gas-phase oxidative addition CoCp(CO) + H2O → CoHCp(OH)(CO); PBE0-D3(BJ)//ωB97X-D3(BJ) (remark: the same calculation in ωB97M-V missed its lab check on activation energies); ΔH‡(298 K) relative to separated reactants on the triplet surface 143.4 kJ mol⁻¹
gas-phase reaction Mo(O)HF2 → MoOF + HF; r2SCAN-D4//ωB97M-V (remark: not checked against measurements; the saddle lies below the separated products; the products need a change of spin); one-step activation enthalpy at 298 K 232.3 kJ mol⁻¹
gas-phase reaction Zr(N(CH3)2)4 + cyclo[CH2SiH2CH2SiH2] → Zr(CH2SiH2CH2SiH2N(CH3)2)(N(CH3)2)3, second reactant: a molecular model of a carbosilane ring of two Si; surface modeled: a low-k organosilicate; PW6B95-D3(BJ)//ωB97X-D3(BJ) (remark: not checked against measurements; another of the model's groups binds in the highest saddle, which may lie too low); activation enthalpy at 298 K relative to the separated reactants on the singlet surface 12.0 kJ mol⁻¹
gas-phase conversion of RhCl(CO)2 to Rh(SiH3)(CO)2 via silylation by SiH4 with release of HCl; PBE0-D3(BJ)//ωB97X-D3(BJ) (remark: not checked against measurements; the saddle lies below the separated products); activation enthalpy at 298 K relative to the separated reactants on the singlet surface -4.4 kJ mol⁻¹